Computed values

1. a shorted capacitor of polar (Pca21) Hf0.5Zr0.5O2 (111) between Pt(111) electrodes, 6 cation planes thick, ordered alloy, fcc Pt strained to fit the film, abrupt single-domain model, polarization counted from cubic fluorite, with Al in place of all the outermost cations and 1/2 O removed for each outermost cation at its top interface, polarized toward the top interface, at the interface that the polarization points away from: r2SCAN+rVV10 (remark: not checked against measurements; an electrode reconstructed) 2D density of Zr(film)···Pt(electrode) close contacts 11.0 per nm², closest Zr(film)···Pt(electrode) contact 3.15 Å, mean contact distance between the film's zirconium and the electrode's platinum atoms 3.43 Å